Calculated properties

* ZnGa6Al (Pm): r²SCAN+rVV10 highest plasma frequency of any direction 6.99 eV, difference between the highest and the lowest plasma frequency 3.98 eV
* orthorhombic GeIr$_2$Lu$_2$ (#71): r²SCAN+rVV10 highest plasma frequency of any direction 6.08 eV, difference between the highest and the lowest plasma frequency 2.64 eV
* hexagonal IrLi$_4$PdPt$_2$ (#187): r²SCAN+rVV10 highest plasma frequency of any direction 8.08 eV, difference between the highest and the lowest plasma frequency 6.94 eV
* orthorhombic HgIn$_5$Ni$_6$ (#25): r²SCAN+rVV10 highest plasma frequency of any direction 7.19 eV, difference between the highest and the lowest plasma frequency 4.75 eV
* tetragonal As$_2$Co$_2$K (#139): r²SCAN+rVV10 highest plasma frequency of any direction 3.75 eV, difference between the highest and the lowest plasma frequency 2.22 eV
* SrPd2Bi2 (P4/nmm): r²SCAN+rVV10 highest plasma frequency of any direction 4.60 eV, difference between the highest and the lowest plasma frequency 2.32 eV
* rhombohedral As$_2$NaSn$_2$ (#166): r²SCAN+rVV10 highest plasma frequency of any direction 3.06 eV, difference between the highest and the lowest plasma frequency 1.09 eV
* LaCuP2 (I4/mmm): r²SCAN+rVV10 highest plasma frequency of any direction 5.72 eV, ratio of the middle to the lowest plasma frequency 5.7
* hexagonal LiSn$_3$Sr$_2$ (#191): r²SCAN+rVV10 highest plasma frequency of any direction 3.68 eV, difference between the highest and the lowest plasma frequency 1.86 eV
* orthorhombic Mo$_3$Si$_3$Ti$_2$ (#42): r²SCAN+rVV10 highest plasma frequency of any direction 2.49 eV
* Ti2Au2Cd5 (I4/mmm): r²SCAN+rVV10 highest plasma frequency of any direction 5.90 eV, difference between the highest and the lowest plasma frequency 2.85 eV
* rhombohedral copper(II) sulphide (#166): r²SCAN+rVV10 highest plasma frequency of any direction 4.75 eV, difference between the highest and the lowest plasma frequency 3.07 eV
* tetragonal Au$_4$CaZn$_2$ (#139): r²SCAN+rVV10 highest plasma frequency of any direction 5.56 eV, difference between the highest and the lowest plasma frequency 0.01 eV
* tetragonal SeTa$_2$ (#129): r²SCAN+rVV10 highest plasma frequency of any direction 3.07 eV, difference between the highest and the lowest plasma frequency 0.88 eV
* orthorhombic La$_2$SnZn$_5$ (#63): r²SCAN+rVV10 highest plasma frequency of any direction 3.43 eV, difference between the highest and the lowest plasma frequency 1.41 eV
* hexagonal BCLi$_3$Pt$_2$ (#187): r²SCAN+rVV10 highest plasma frequency of any direction 7.31 eV, difference between the highest and the lowest plasma frequency 6.11 eV
* InTa2S4 (Pmm2): r²SCAN+rVV10 highest plasma frequency of any direction 3.01 eV, difference between the highest and the lowest plasma frequency 2.15 eV
* Pt5HgSe (P4/mmm): r²SCAN+rVV10 highest plasma frequency of any direction 3.51 eV, difference between the highest and the lowest plasma frequency 0.13 eV
* hexagonal In$_2$Sr (#194): r²SCAN+rVV10 highest plasma frequency of any direction 1.77 eV, difference between the highest and the lowest plasma frequency 0.62 eV
* tetragonal lanthanum monohydride (#131): r²SCAN+rVV10 highest plasma frequency of any direction 3.90 eV, difference between the highest and the lowest plasma frequency 0.36 eV
* orthorhombic NbNiTe$_5$ (#63): r²SCAN+rVV10 highest plasma frequency of any direction 4.05 eV, difference between the highest and the lowest plasma frequency 2.66 eV
* LiSrGe2 (Pnma): r²SCAN+rVV10 highest plasma frequency of any direction 3.74 eV, difference between the highest and the lowest plasma frequency 1.90 eV
* tetragonal OTlY (#129): r²SCAN+rVV10 highest plasma frequency of any direction 5.90 eV, difference between the highest and the lowest plasma frequency 4.77 eV